DFT results

1. a-InGaZnO (In:Ga:Zn = 1:1:2), Zn atom (with a share of the trapped electrons; neighbours O at 1.95, 2.05 and 2.16 Å; nearest metal Ga at 2.39 Å; 3.61 Å from the defect) at an O vacancy holding one H (charge -1; as H on metal; the missing O was bonded to 1 Ga and 2 Zn; nearest metals Zn at 1.6 Å, Zn at 1.9 Å, Ga at 2.0 Å, Zn at 2.9 Å and Ga at 3.3 Å): HSE06 ΔSCF on r²SCAN geometries (remark: not checked against measurements; a learned potential made the glass; it may ionize in a larger cell; metals trap two of the electrons, and in HSE06 such forms are almost never as stable as charge +1; without the cell's charged background, about 0.2 eV higher per unit of positive charge) Zn 2p core-level shift (CLS) from the mean Zn binding energy in the pristine film -0.14 eV
2. amorphous gallium zinc oxide with an atomic Ga:Zn ratio of 1:5, nearest metal to an H on metal at an O vacancy holding one H (charge -1; with two electrons trapped on metals): LAK ΔSCF on r²SCAN geometries (remark: not checked against measurements; a learned potential made the glass; without the cell's charged background, about 0.2 eV higher per unit of positive charge; some sites may ionize in a larger cell; most sites are probably less stable than at charge +1) Zn 2p binding energy minus its mean value in the defect-free film (averaged over 5 Zn sites) 0.06 eV, minimum Zn 2p core-level shift (CLS) across 5 Zn sites, referenced to the mean Zn binding energy in the defect-free film -0.31 eV, Zn 2p binding energy minus its mean over Zn atoms in the defect-free film, highest of 5 sites where the atom in question is Zn 0.46 eV
3. InGaZnO4 with an amorphous structure, Zn atom (neighbours O at 1.92, 1.96, 2.11 and 2.20 Å; nearest metal Ga at 2.78 Å; 2.53 Å from the defect) at interstitial H (charge +1; as a hydroxyl; nearest metals Zn at 2.4 Å, Zn at 2.5 Å, Zn at 2.5 Å, In at 2.7 Å and Ga at 2.9 Å): LAK ΔSCF on r²SCAN geometries (remark: not checked against measurements; a learned potential made the glass; without the cell's charged background, about 0.2 eV higher per unit of positive charge) Zn 2p core-level shift (CLS) from the mean Zn binding energy in the pristine film 0.43 eV
4. bilayer of a-Al2O3 on top of a-InGaZnO4, Zn atom (bonded to 4 O at 1.93 to 2.09 Å; 2.1 Å from the defect's centre; 6.8 Å into the amorphous InGaZnO4 from the interface) at an O vacancy (charge +2; 6.4 Å into the amorphous InGaZnO4 from the interface) in a stack: HSE06 ΔSCF (remark: atoms' shifts narrowly missed their lab check; one small model of the interface; includes a wider rearrangement of the stack; atoms move off their sites; the defect has rebonded away from its first site) change in the same atom's Zn 2p binding energy on introducing the defect 0.89 eV
5. amorphous In-Zn oxide (In:Zn = 2:1), Zn atom (neighbours O at 1.92, 1.96 and 1.97 Å; H at 1.72 Å; nearest metal In at 3.05 Å; 1.72 Å from the defect) at interstitial H (charge -1; as H on metal; nearest metals Zn at 1.7 Å, In at 1.8 Å, Zn at 3.0 Å, In at 3.2 Å and In at 3.3 Å): HSE06 ΔSCF on r²SCAN geometries (remark: not checked against measurements; a learned potential made the glass; usually not the lowest form at this charge; without the cell's charged background, about 0.2 eV higher per unit of positive charge) Zn 2p core-level shift (CLS) from the mean Zn binding energy in the pristine film 0.16 eV
6. wurtzite ZnO (P63mc, no. 186), point defect Si_Zn, charge +2, atom: Zn with 4 O at 1.94 to 2.14 Å, 3.3 Å from the defect: PBEsol ΔSCF on r²SCAN geometries (remark: such values missed their lab check, which had only other elements) Zn 2p core-level shift (CLS) referenced to the ideal bulk crystal 1.06 eV
7. amorphous indium zinc oxide with an atomic In:Zn ratio of 1:5, Zn atom (with a share of the trapped electrons; neighbours O at 2.01, 2.05 and 2.21 Å; nearest metal Zn at 2.68 Å; 2.54 Å from the defect) at interstitial H (charge -1; as a hydroxyl; nearest metals In at 2.3 Å, Zn at 2.4 Å, Zn at 2.5 Å, Zn at 2.5 Å and Zn at 2.6 Å): HSE06 ΔSCF on r²SCAN geometries (remark: not checked against measurements; a learned potential made the glass; metals trap two of the electrons, and in HSE06 such forms are almost never as stable as charge +1; without the cell's charged background, about 0.2 eV higher per unit of positive charge) Zn 2p core-level shift (CLS) from the mean Zn binding energy in the pristine film 0.50 eV
8. a-InGaZnO (In:Ga:Zn = 3:1:1), Zn atom (neighbours O at 1.88, 1.94, 1.96 and 2.02 Å; nearest metal Ga at 2.90 Å), non-defective cell, melt-quench realization 3: HSE06 ΔSCF on r²SCAN geometries (remark: not checked against measurements; a learned potential made the glass) Zn 2p core-level shift (CLS) from the mean Zn binding energy in the pristine film 0.08 eV
9. a-InGaZnO (In:Ga:Zn = 2:1:1), Zn atom (with a share of the trapped electrons; neighbours O at 1.88 and 2.03 Å; H at 1.76 Å; nearest metal In at 2.68 Å; 1.47 Å from the defect) at an O vacancy holding one H (charge -1; as H on metal; the missing O was bonded to 2 In and 2 Zn; nearest metals Zn at 1.5 Å, In at 2.1 Å, In at 2.2 Å, Zn at 2.4 Å and In at 3.4 Å): HSE06 ΔSCF on r²SCAN geometries (remark: not checked against measurements; a learned potential made the glass; it may ionize in a larger cell; metals trap two of the electrons, and in HSE06 such forms are almost never as stable as charge +1; without the cell's charged background, about 0.2 eV higher per unit of positive charge) Zn 2p core-level shift (CLS) from the mean Zn binding energy in the pristine film 0.20 eV
10. a-InGaZnO (In:Ga:Zn = 3:1:2), Zn atom (neighbours O at 1.94, 1.98, 1.99 and 2.14 Å; nearest metal Zn at 2.78 Å; 3.58 Å from the defect) at an O vacancy (charge +2; the missing O was bonded to 1 In, 1 Ga and 2 Zn; nearest metals Ga at 1.9 Å, In at 2.4 Å, Zn at 2.4 Å, Zn at 2.9 Å and Zn at 3.0 Å): HSE06 ΔSCF on r²SCAN geometries (remark: not checked against measurements; a learned potential made the glass; includes a lasting rearrangement of the glass; without the cell's charged background, about 0.2 eV higher per unit of positive charge) Zn 2p core-level shift (CLS) from the mean Zn binding energy in the pristine film 0.48 eV
11. a-InGaZnO (In:Ga:Zn = 5:1:3), Zn atom (neighbours O at 1.96, 2.09, 2.22 and 2.29 Å; H at 1.68 Å; nearest metal Zn at 2.70 Å; 1.68 Å from the defect) at interstitial H (charge -1; as H on metal; nearest metals Zn at 1.7 Å, Zn at 1.8 Å, Zn at 1.9 Å, In at 3.3 Å and In at 3.3 Å): r²SCAN ΔSCF (remark: not checked against measurements; a learned potential made the glass; usually not the lowest form at this charge; without the cell's charged background, about 0.2 eV higher per unit of positive charge) Zn 2p core-level shift (CLS) from the mean Zn binding energy in the pristine film 0.14 eV
12. a-InGaZnO (In:Ga:Zn = 1:3:2), Zn atom (neighbours O at 1.98, 2.07 and 2.14 Å; H at 1.86 Å; nearest metal Ga at 2.50 Å; 1.41 Å from the defect) at an O vacancy holding one H (charge -1; as H on metal; the missing O was bonded to 1 In, 1 Ga and 2 Zn; nearest metals Zn at 1.4 Å, Ga at 1.6 Å, Zn at 2.3 Å, In at 2.4 Å and Ga at 3.4 Å): HSE06 ΔSCF on r²SCAN geometries (remark: not checked against measurements; a learned potential made the glass; it may ionize in a larger cell; metals trap two of the electrons, and in HSE06 such forms are almost never as stable as charge +1; without the cell's charged background, about 0.2 eV higher per unit of positive charge) Zn 2p core-level shift (CLS) from the mean Zn binding energy in the pristine film -0.38 eV
13. amorphous indium zinc oxide with an atomic In:Zn ratio of 1:1, Zn atom (neighbours O at 1.98, 1.98, 2.00 and 2.04 Å; nearest metal Zn at 2.85 Å), non-defective cell, melt-quench realization 3: r²SCAN ΔSCF (remark: not checked against measurements; a learned potential made the glass) Zn 2p core-level shift (CLS) from the mean Zn binding energy in the pristine film -0.03 eV
14. amorphous indium zinc oxide with an atomic In:Zn ratio of 1:2, Zn atom (neighbours O at 2.00, 2.05, 2.10, 2.19 and 2.24 Å; nearest metal Zn at 2.93 Å), non-defective cell, melt-quench realization 2: LAK ΔSCF on r²SCAN geometries (remark: not checked against measurements; a learned potential made the glass) Zn 2p core-level shift (CLS) from the mean Zn binding energy in the pristine film -0.10 eV